Calculated properties

Crystal, Space group, Functional, Lowest optical phonon at the zone centre (negative if imaginary) [cm⁻¹]
Ta2AgCu, P4mm, DFT (PBEsol), 118.1